Compound	Case	Method	Remark	Result
Ta–O bond cleavage in TaO(OH)₂-OTaO(OH)₂ (a cluster model of Ta₂O₅) by aqueous NH₂OH attacking through its O atom	3 further explicit waters, etchant at 1 mol/L, a path on which the metal first binds the new group	r2SCAN-D4/SMD//B3LYP-D4	this method missed its lab check; the change with temperature is unreliable; the metal has fewer neighbors than in many solids, so may react far more easily than its film; the metal may hold too few waters; ωB97M-V's barriers on metals are below measured ones; forms with a further bridge, which can be much lower, were left out	log10 of the pseudo-first-order Eyring rate constant per bond in s⁻¹ at 80 °C and 1 mol/L etchant 5.1
Si-Si cleavage reaction between F⁻(aq) and the Si(SiH₃)₂F-SiH₃ cluster model of silicon	3 further explicit waters, etchant at 1 mol/L, associative path	LC-ωPBE-D3(BJ)/SMD//B3LYP-D4	this method missed its lab check; the change with temperature is unreliable	log10 of the pseudo-first-order Eyring rate constant per bond in s⁻¹ at 80 °C and 1 mol/L etchant -2.8
F⁻-assisted hydrolysis of the Si–N bond in the silicon nitride cluster model Si(NHSiH₃)₂F-NHSiH₃ in aqueous solution	3 further explicit waters, etchant at 1 mol/L, associative path	ωB97M-V/C-PCM//B3LYP-D4	this method missed its lab check; the change with temperature is unreliable; ωB97M-V's Si-N barriers are far below those from measured etch rates	log10 of the pseudo-first-order Eyring rate constant per bond in s⁻¹ at 80 °C and 1 mol/L etchant 1.9
aqueous In(OH)₂(H₂O)-NH₂ + OH⁻ reaction (In–N cleavage, InN cluster model)	3 further explicit waters, etchant at 1 mol/L, hydrolysis	PBE0-D3(BJ)/SMD//B3LYP-D4	this method missed its lab check; the change with temperature is unreliable; the metal has fewer neighbors than in many solids, so may react far more easily than its film; the metal may hold too few waters; ωB97M-V's barriers on metals are below measured ones	log10 of the pseudo-first-order Eyring rate constant per bond in s⁻¹ at 80 °C and 1 mol/L etchant 9.3
aqueous cleavage of the Si-O bond of Si(CH3)-O at a corner of the cage Si4O6, whose other corners bear H (a cluster model of a low-k organosilicate) by acid hydrolysis with H3O⁺	3 further explicit waters, etchant at 1 mol/L, direct path with no adduct	r2SCAN-D4/SMD//B3LYP-D4	this method missed its lab check; the change with temperature is unreliable; probably too high, as the hydronium must stay beside the bond	log10 of the pseudo-first-order Eyring rate constant per bond in s⁻¹ at 80 °C and 1 mol/L etchant 0.5; log10 of the pseudo-first-order Eyring rate constant per bond in s⁻¹ at 160 °C and 1 mol/L etchant 1.2
aqueous cleavage of the Si-O bond of Si(CH3)3-OSi(CH3)2(OSi(CH3)3) by OH⁻	3 further explicit waters, etchant at 1 mol/L, associative path	PBE0-D3(BJ)/SMD//B3LYP-D4	this method missed its lab check; the change with temperature is unreliable	log10 of the pseudo-first-order Eyring rate constant per bond in s⁻¹ at 80 °C and 1 mol/L etchant -3.0
the aqueous cleavage of the Si-O bond of Si(OH)F2-OSi(OH)3 (a cluster model of SiO2) by HF2⁻ with NH4⁺	3 further explicit waters, etchant at 1 mol/L, its parts already together, associative path	LC-ωPBE-D3(BJ)/SMD//B3LYP-D4	this method missed its lab check; the change with temperature is unreliable	common logarithm of the transition-state theory (TST) rate per bond per second with 1 molar pre-associated etchant at 80 °C 6.0
aqueous Si(OSiH₃)₂(OH)-OSiH₃ + H₂F₃⁻ reaction (Si–O cleavage, SiO₂ cluster model)	3 further explicit waters, etchant at 1 mol/L, associative path	r2SCAN-D4/SMD//B3LYP-D4	this method missed its lab check; the change with temperature is unreliable	log10 of the pseudo-first-order Eyring rate constant per bond in s⁻¹ at 80 °C and 1 mol/L etchant 5.2
the aqueous cleavage of the Sn-O bond of Sn(OH)3-OSi(OH)3 (a cluster model of a silicate of Sn) by water	3 further explicit waters, in pure water, hydrolysis	PBE0-D3(BJ)/SMD//B3LYP-D4	this method missed its lab check; the change with temperature is unreliable; rough, as its top isn't a saddle; the metal has fewer neighbors than in many solids, so may react far more easily than its film; the metal may hold too few waters; ωB97M-V's barriers on metals are below measured ones; forms with a further bridge, which can be much lower, were left out	log₁₀(k_TST/s⁻¹) per bond (pure H₂O, 80 °C) 7.1; log₁₀(k_TST/s⁻¹) per bond (pure H₂O, 160 °C) 8.0
F⁻-induced Si–Ge bond scission in the SiGe model cluster SiHF₂-GeH₃ in water	3 further explicit waters, etchant at 1 mol/L, associative path	LC-ωPBE-D3(BJ)/SMD//B3LYP-D4	this method missed its lab check; the change with temperature is unreliable; ωB97M-V's barriers for Ge and SiGe are far above those from measured etch rates	log10 of the pseudo-first-order Eyring rate constant per bond in s⁻¹ at 80 °C and 1 mol/L etchant 2.5
cleavage by aqueous H₃PO₄ of the Si–N bond of Si(OH)₂-NH in cyclic Si(OH)₂NH(SiH₂NH), a cluster model for silicon nitride	3 further explicit waters, etchant at 1 mol/L, associative path	PBE0-D3(BJ)/SMD//B3LYP-D4	this method missed its lab check; the change with temperature is unreliable; rough, as its top isn't a saddle; ωB97M-V's Si-N barriers are far below those from measured etch rates	log10 of the pseudo-first-order Eyring rate constant per bond in s⁻¹ at 80 °C and 1 mol/L etchant 10.6; log10 of the pseudo-first-order Eyring rate constant per bond in s⁻¹ at 160 °C and 1 mol/L etchant 9.1
Si-Si bond cleavage in Si(SiH₃)F₂-SiH₃ (a cluster model of silicon) by HCl in aqueous solution	3 further explicit waters, etchant at 1 mol/L, its parts already together, associative path	r2SCAN-D4/SMD//B3LYP-D4	this method missed its lab check; the change with temperature is unreliable	common logarithm of the transition-state theory (TST) rate per bond per second with 1 molar pre-associated etchant at 80 °C -5.6
oxidation by aqueous H₂O₂ of the Si–H bond in SiGe modeled as a Si(GeH₃)₃–H cluster	3 further explicit waters, etchant at 1 mol/L, multistep oxidation	r2SCAN-D4/SMD//B3LYP-D4	this method missed its lab check; the change with temperature is unreliable	log10 of the pseudo-first-order Eyring rate constant per bond in s⁻¹ at 80 °C and 1 mol/L etchant -3.7
hydrolysis of the Ga–P bond in the GaP cluster model Ga(OH)₂(H₂O)-PH₂ by H2O in aqueous solution	no further explicit waters, etchant at 1 mol/L, hydrolysis	r2SCAN-D4/SMD//B3LYP-D4	this method missed its lab check; the change with temperature is unreliable; the metal has fewer neighbors than in many solids, so may react far more easily than its film; the metal may hold too few waters; ωB97M-V's barriers on metals are below measured ones	log₁₀(k_TST/s⁻¹) per bond (pure H₂O, 80 °C) 2.8; log₁₀(k_TST/s⁻¹) per bond (pure H₂O, 160 °C) 3.7
aqueous cleavage of the Si-O bond of SiH-O at a corner of the cage Si4O6, whose other corners bear H (a cluster model of hydrogen silsesquioxane) by F⁻	3 further explicit waters, etchant at 1 mol/L, associative path	PBE0-D3(BJ)/SMD//B3LYP-D4	this method missed its lab check; the change with temperature is unreliable; rough, as its top isn't a saddle	log10 of the pseudo-first-order Eyring rate constant per bond in s⁻¹ at 80 °C and 1 mol/L etchant 5.3
OH⁻-induced Si–Si cleavage of SiH₂(OH)-SiH(SiH₃)₂ in water (cluster model for Si)	3 further explicit waters, etchant at 1 mol/L, direct path with no adduct	DLPNO-CCSD(T)/CBS//B3LYP-D4 plus ωB97M-V/SMD solvation	this method missed its lab check; the change with temperature is unreliable	log10 of the pseudo-first-order Eyring rate constant per bond in s⁻¹ at 80 °C and 1 mol/L etchant 0.3